DFT results

4H-germanium, (0001) surface, 19.7 Å film with H-terminated surfaces; PBEsol; distance between the slab's top and bottom atomic planes, not counting H 17.16 Å; minimum pair distance r_min (H atoms omitted) 2.446 Å
diamond (carbon), (110) surface, 3.8 Å film with H-terminated surfaces; PBEsol; distance between the slab's top and bottom atomic planes, not counting H 2.467 Å; minimum pair distance r_min (H atoms omitted) 1.520 Å
SnSi₂ (space group Imma, No. 74), (110) surface, 9.7 Å film with H-terminated surfaces; PBE; distance between the slab's top and bottom atomic planes, not counting H 9.047 Å; minimum pair distance r_min (H atoms omitted) 2.359 Å
ordered Si₀.₅Sn₀.₅ (space group Imm2, No. 44), (010) surface, 7.4 Å film with H-terminated surfaces; r2SCAN; distance between the slab's top and bottom atomic planes, not counting H 4.908 Å; minimum pair distance r_min (H atoms omitted) 2.371 Å
diamond cubic elemental silicon, (111) surface, 9.5 Å film with H-terminated surfaces; PBE; distance between the slab's top and bottom atomic planes, not counting H 7.046 Å; minimum pair distance r_min (H atoms omitted) 2.361 Å
SiGe (space group R3m), (11-20) surface, 6.0 Å film, hydrogen-capped; PBE; distance between the slab's top and bottom atomic planes, not counting H 3.975 Å; minimum pair distance r_min (H atoms omitted) 2.361 Å
2H-carborundum (space group P6₃mc, No. 186), (10-10) surface, 5.4 Å film with H-terminated surfaces; PBE; distance between the slab's top and bottom atomic planes, not counting H 3.532 Å; minimum pair distance r_min (H atoms omitted) 1.884 Å
ordered Sn₀.₅Ge₀.₅ (space group Imm2, No. 44), (010) surface, 14.4 Å film with H-terminated surfaces; PBE; distance between the slab's top and bottom atomic planes, not counting H 11.59 Å; minimum pair distance r_min (H atoms omitted) 2.491 Å
SnSi₂Ge₃ (space group I-4m2, No. 119), (100) surface, 4.1 Å film with H-terminated surfaces; PBEsol; distance between the slab's top and bottom atomic planes, not counting H 2.133 Å; minimum pair distance r_min (H atoms omitted) 2.376 Å
Sn (space group P63/mmc), (0001) surface, 3.8 Å film, hydrogen-capped; PBE; distance between the slab's top and bottom atomic planes, not counting H 0.832 Å; minimum pair distance r_min (H atoms omitted) 2.837 Å
ordered Si₀.₇₅Ge₀.₂₅ (space group Cc, No. 9), (010) surface, 10.1 Å film with H-terminated surfaces; PBE; distance between the slab's top and bottom atomic planes, not counting H 8.006 Å; minimum pair distance r_min (H atoms omitted) 2.319 Å
SnSi₅ (space group P3m1, No. 156), (11-20) surface, 6.0 Å film with H-terminated surfaces; PBEsol; distance between the slab's top and bottom atomic planes, not counting H 4.267 Å; minimum pair distance r_min (H atoms omitted) 2.342 Å
Si2GeSn (space group P3m1), (11-20) surface, 4.1 Å film, hydrogen-capped; PBEsol; distance between the slab's top and bottom atomic planes, not counting H 2.104 Å; minimum pair distance r_min (H atoms omitted) 2.352 Å
Sn₂SiGe₃ (space group Cm, No. 8), (010) surface, 6.4 Å film with H-terminated surfaces; PBE; distance between the slab's top and bottom atomic planes, not counting H 4.240 Å; minimum pair distance r_min (H atoms omitted) 2.415 Å
Si3GeSn2 (space group Imm2), (100) surface, 6.2 Å film, hydrogen-capped; PBE; distance between the slab's top and bottom atomic planes, not counting H 4.266 Å; minimum pair distance r_min (H atoms omitted) 2.352 Å
ordered Sn₀.₂₅Ge₀.₇₅ (space group P3m1, No. 156), (11-20) surface, 6.3 Å film with H-terminated surfaces; PBE; distance between the slab's top and bottom atomic planes, not counting H 4.313 Å; minimum pair distance r_min (H atoms omitted) 2.481 Å